When the (010) surface plane of lautite (CuAsS) (Pnma, no. 62) (3.8 Å film) is calculated with DFT (PBEsol), the avg. NN distance r_NN is 2.209 Å, the extent of the slab's atomic coordinates along the surface normal is 2.115 Å and the smallest interatomic separation is 2.189 Å.
When a 2D sheet of 1T-SnSe2 (P-3m1, no. 164) (2 layers) is calculated with PBE+D3(BJ), the avg. NN distance r_NN is 2.730 Å, the vertical height h between the lowest and highest atoms is 9.196 Å and the average spacing between neighboring layers is 6.000 Å.